* Rh(C₂H₄)(acac) adsorbed on the Rh(211) surface, acac: acetylacetonate: r2SCAN+rVV10//rev-vdW-DF2 (remark: the same calculation in rev-vdW-DF2 missed its lab check; the slab's lower magnetic state isn't used) formation energy taking Rh(s), CH₄(g), H₂O(g) and H₂(g) as the reference states 5.46 eV
* ionization of [W(OH)₄(H₂O)₂] in water to its conjugate base [W(OH)₅(H₂O)]⁻ and H⁺: r2SCAN-D4/SMD//B3LYP-D4 with no outer waters and a literature proton hydration energy (remark: the same calculation in ωB97M-V/SMD missed its lab check; the method's mean absolute error on like measurements is 4.0 log units) pK_a at 25 °C 9.9
* the reaction Al(C2H5)2* + CuCl* → Al(C2H5)2Cl* + Cu* on Al-terminated θ-CuAl2(001): r2SCAN+rVV10//rev-vdW-DF2 (remark: this method puts whole depositions too far uphill; the surface itself rearranges) ΔE_rxn (species adsorbed separately) -0.36 eV
* α-alumina, C interstitial defect (Cᵢ), charge +3, spin 1/2, about C1 symmetry, nucleus: O with 4 Al at 1.85 to 2.01 Å, 2.49 Å from the atom with the most spin: hybrid DFT (HSE06) (remark: a lower, rearranged state exists) p-projected spin magnetization within the atom's PAW sphere 0.025 electrons
* gas-phase reaction Al(CH3CH(CH2)CH3)2(N(CH3)2) → Al(CH3CH(CH2)CH3)(N(CH3)2)(CH3) + CH3CHCH2: CCSD(T)//PBE0-D3(BJ) (remark: the same calculation in ωB97M-V missed its lab check on main-group barriers) Eyring activation enthalpy at 298 K (single step) 182.5 kJ/mol
* a single W adatom on one layer of pseudomorphic Ti on Ta(110): transition-state theory on r2SCAN+rVV10 with PBEsol's prefactor (remark: not checked against measurements; the program warned about an electronic state; the added element's arrangement is assumed) jump rate per path along the easiest diffusion direction at 25 °C 120000 s⁻¹, jump rate per path along the easiest diffusion direction at 100 °C 3.7e+06 s⁻¹, jump rate per path along the easiest diffusion direction at 250 °C 2e+08 s⁻¹, jump rate per path along the easiest diffusion direction at 400 °C 1.8e+09 s⁻¹
* ScGe₂ (scandium digermanide) in Cmcm, r2SCAN structure, axes c < a < b: HSE06 + Boltzmann transport with a constant mean free path (remark: not checked against measurements) transverse Lorentz-force magnetoresistance Δρ/ρ (mean over three axes, B × MFP = 100 T nm) 1.7 %, transverse Lorentz-force magnetoresistance Δρ/ρ (mean over three axes, B × MFP = 1000 T nm) 38 %, relative resistivity change from orbital motion in a longitudinal magnetic field, averaged over three axes at Bℓ = 100 T nm 0.85 %, relative resistivity change from orbital motion in a longitudinal magnetic field, averaged over three axes at Bℓ = 1000 T nm 17 %
* an O vacancy in amorphous In-Ga-Zn oxide (In:Ga:Zn = 3:2:1), mean over sites: HSE06 (relaxed in HSE06) (remark: a learned potential made the glass; probably too shallow; leaves out levels buried in the valence band, so may be too shallow; some of its traps are shallow in r2SCAN, and may ionise in a larger cell) filled Kohn-Sham defect level relative to the conduction band minimum, charge 0 -1.22 eV
* gaseous InMe(OSiH3), name: methyl(siloxo)indium: binary-encounter-Bethe (BEB) theory on Hartree-Fock orbitals with an ωB97M-V threshold (remark: not checked against measurements) total EI cross section (8 eV) 0.0177 Å², total EI cross section (10 eV) 0.298 Å², total EI cross section (12 eV) 0.718 Å², total EI cross section (15 eV) 1.97 Å², total EI cross section (20 eV) 4.70 Å², total EI cross section (30 eV) 8.46 Å²
* amorphous InGaZnO₄ (a-InGaZnO₄), Ga atom (bonded to 5 O; 2.89 Å from the defect) at interstitial H (charge +1; as a hydroxyl; nearest metals Ga at 2.4 Å, Zn at 2.4 Å, Zn at 2.5 Å, Zn at 2.8 Å and Ga at 2.9 Å): DFT (r2SCAN) (remark: such values missed their lab check; a learned potential made the glass) ⁷¹Ga QCC (C_Q) 12.2 MHz, quadrupolar asymmetry parameter ηQ 0.55
* bare TiN(100), ordered monolayer of the amine C6H7N (R-NH2 → RNH2*, R = phenyl): optB88-vdW on rev-vdW-DF2 geometries (remark: not checked against measurements; a small difference, which magnifies errors) differential reaction energy per molecule from 3.20 to 3.74 molecules/nm² (negative = favorable) -0.8 eV, differential reaction energy per molecule from 3.74 to 4.48 molecules/nm² (negative = favorable) -0.8 eV
* W/o-Hf₀.₅Zr₀.₅O₂/W stack in short circuit ((001)-oriented Pca2_1 film, (110)-oriented metal), 8 cation planes thick, ordered alloy, bcc W strained to fit the film, abrupt single-domain model, polarization counted from cubic fluorite, with Ta in place of all the outermost cations and 1/2 O added for each outermost cation at its top interface: RPBE on r2SCAN+rVV10 geometries (remark: not checked against measurements; such voltages were far off in lab checks, mostly with the wrong sign) built-in potential at zero displacement field (top minus bottom electron barrier) -0.19 V